DFT results

LaIrGa₂Al₄ [P4/mmm, No. 123] | r²SCAN | DOS at the Fermi level 0.29 per eV per atom
CaNbF₇ [P2₁/m, No. 11] | r2SCAN with spin–orbit coupling | spin splitting of the valence band 0.00 meV | valence-band spin-splitting strength α_v 0.00 eV Å | energy separation of the spin-split conduction bands 0.00 meV | linear spin-splitting coefficient of the conduction band 0.00 eV Å
CrPS₃ [Pnma, No. 62] | r2SCAN+rVV10 | modulus of rigidity (G) 19.7 GPa | elastic modulus (E) 48.2 GPa | Poisson's ratio ν 0.22 | density 3.05 g/cm^3 | hydrostatic bulk modulus 22.7 GPa | elastic anisotropy index Aᵁ 2.6
Li₈CeS₆ [R3̄, No. 148] | r²SCAN | mean Bader effective charge Q_B of Li 0.89 e | mean Bader effective charge Q_B of Ce 1.97 e | mean Bader effective charge Q_B of S -1.51 e